Simulation summary

HISS run on (11-20)-oriented YNi4GaAl2 surface (No. 166), 8.0 Å film finished: work function Φ = 4.33 eV
OFR2 run on In2GaAl3As6 (No. 157), neutral interstitial H (H(i)), 36-atom cell finished: theoretical largest spacing between adjacent energy levels near the Fermi level = 0.920 eV, theoretical energy separation between the highest filled and lowest empty states = 0.000 eV
optPBE-vdW run on Hg3Zn5S7Se (No. 156), neutral Zn vacancy (VZn) (site 5 of 5), 48-atom cell (remark: doubtful: the moment doesn't fit the electron count, so bands are partly filled on this k-mesh) finished: total spin magnetic moment of the cell = 0.678 Bohr magnetons, largest atomic spin magnetic moment = 0.070 Bohr magnetons
SevenNet-0 (machine-learned potential) run on Ga2SeSTe (Cc) finished: enthalpy of formation = -0.56 eV/atom
DFT-r2SCAN run on HfZr2Co4Si4 (Imm2) finished: mass density = 7.741 g/cc, average nearest-neighbor distance ⟨dNN⟩ = 2.428 Å, a = 3.755 Å, unit-cell edge length b = 6.423 Å, cell length c = 12.61 Å, mean nearest-neighbour (NN) distance of hafnium for a coordination number of 6 = 2.738 Å
HISS run on Sc2InS4 (No. 141) finished: density of states within about 0.4 eV of the Fermi energy = 0.272 states/eV per atom
DFT-PBEsol run on (110)-oriented Mn2FeGe surface (No. 216), 10.0 Å film (remark: doubtful) finished: total magnetic moment per atom = 0.76 μB/atom
PET-MAD-S 1.6 (machine-learned potential) run on K2Na2SeTe (P4mm), Ag substituting for Na, 1 in 8 finished: substitutional energy = 1.47 eV